Computed values

When the (11-20) surface plane of Ni3Li5N3 (space group P-62m, hexagonal) (spin-restricted) is calculated with r2SCAN, the specific surface energy is 0.5 J m-2.

When the (201) surface plane of aluminum arsenite (AlAsO3) (space group Pnma, orthorhombic) is calculated with r2SCAN+rVV10 (remark: perhaps lowered by a distortion), the specific surface energy is 0.7 J m-2.

When the (10-16) surface plane of InPd2Y (space group P63/mmc, hexagonal) is calculated with r2SCAN, the specific surface energy is 1.3 J m-2.

We ran r2SCAN+rVV10 on the (10-14) surface plane of Ca2AsCl (space group R-3m, rhombohedral) and found that its specific surface energy is 0.6 J m-2.

We ran r2SCAN on the (100) surface plane of Zn3Ag2Ba (space group Cmcm, orthorhombic) and found that its specific surface energy is 0.8 J m-2.

We ran r2SCAN on the (110) surface plane of ZrPbO4 (space group P2/c, monoclinic) and found that its specific surface energy is 1.2 J m-2.

When the (011) surface plane of Mo3Y2Si4 (space group P21/c, monoclinic) is calculated with r2SCAN, the specific surface energy is 1.9 J m-2.

When the (100) surface of Zn2GaO2N (space group Cmc21) is calculated with r2SCAN, the specific surface energy is 0.9 J m-2.

When the (211) surface plane of Ni4HfAs2 (space group P42/mnm, tetragonal) (spin-restricted) is calculated with r2SCAN, the specific surface energy is 1.5 J m-2.

We ran r2SCAN on the (111) surface plane of Al3Zr3C (space group Fd-3m, cubic) and found that its specific surface energy is 1.6 J m-2.

We ran r2SCAN on the (101) surface plane of Rh4Ni2Hf2B (space group I4/mmm, tetragonal) and found that its specific surface energy is 2.4 J m-2.

We ran r2SCAN on the (100) surface of A15 Mo3Ge (space group Pm-3n) and found that its specific surface energy is 2.5 J m-2.

We ran r2SCAN+rVV10 on the (100) surface of BiInS (space group C2/m) and found that its specific surface energy is 0.2 J m-2.

When the (101) surface plane of Ga8CoSc2 (space group P4/mmm, tetragonal) (spin-restricted) is calculated with r2SCAN, the specific surface energy is 1.2 J m-2.

We ran r2SCAN+rVV10 on the (310) surface of Ag5Te3 (space group I4/mcm) and found that its specific surface energy is 0.4 J m-2.

When the (01-12) surface plane of Nb6Mg3O11 (space group P-3m1, trigonal) is calculated with r2SCAN, the specific surface energy is 1.8 J m-2.

We ran r2SCAN on the (0001) surface plane of Hf5Sc (space group P-62m, hexagonal) and found that its specific surface energy is 1.9 J m-2.

When the (110) surface plane of Ag2CaSi2 (space group I4/mmm, tetragonal) is calculated with r2SCAN, the specific surface energy is 1.1 J m-2.

We ran r2SCAN on the (210) surface plane of CoFeSi (space group Pnma, orthorhombic) and found that its specific surface energy is 1.8 J m-2.

When the (01-12) surface of HoIr3Ge7 (space group R-3c) is calculated with r2SCAN+rVV10, the specific surface energy is 1.7 J m-2.

We ran r2SCAN on the (110) surface of MnSn2O6 (space group P42/mnm) and found that its specific surface energy is 1.2 J m-2.

When the (01-2) surface plane of phosphorus (P) (space group P-1, triclinic) is calculated with r2SCAN+rVV10, the specific surface energy is 0.2 J m-2.

When the (010) surface plane of Ga2NiCa (space group Cmcm, orthorhombic) (spin-restricted) is calculated with r2SCAN, the specific surface energy is 0.9 J m-2.

We ran r2SCAN on the (111) surface plane of Cr3Mo (space group Cmcm, orthorhombic) and found that its specific surface energy is 2.9 J m-2.

When the (110) surface plane of ErLiO2 (space group P21/c, monoclinic) is calculated with r2SCAN, the specific surface energy is 1.0 J m-2.

When the (111) surface plane of GaBaF5 (space group P212121, orthorhombic) is calculated with r2SCAN, the specific surface energy is 0.5 J m-2.

We ran r2SCAN on the (211) surface plane of spinel Rh2MgO4 and found that its specific surface energy is 2.0 J m-2.

When the (211) surface plane of PtTi3 (space group Pm-3n, cubic) is calculated with r2SCAN, the specific surface energy is 2.2 J m-2.

When the (201) surface plane of CdCu2Sm2 (space group P4/mbm, tetragonal) is calculated with r2SCAN, the specific surface energy is 1.0 J m-2.

We ran r2SCAN+rVV10 on the (0001) surface of Fe12As5 (space group R32) and found that its specific surface energy is 1.5 J m-2.

When the (110) surface plane of chalcopyrite BeGeAs2 is calculated with r2SCAN, the specific surface energy is 0.9 J m-2.

When the (001) surface plane of OsCoMn6 (space group Cmmm, orthorhombic) is calculated with r2SCAN, the specific surface energy is 2.2 J m-2.